Simulation summary

We ran HSE06 on Tl2HgGeTe4 [I-42m] and found that its calculated band gap is 0.41 eV.
When Ba2Ag3Zn [Fmmm] is calculated with r2SCAN, the calculated band gap is 0.00 eV.
We ran r2SCAN on IrRhMnW [No. 47] and found that its calculated band gap is 0.00 eV.
When CsBiCo2Br8 [R-3] is calculated with HSE06, the calculated band gap is 3.41 eV.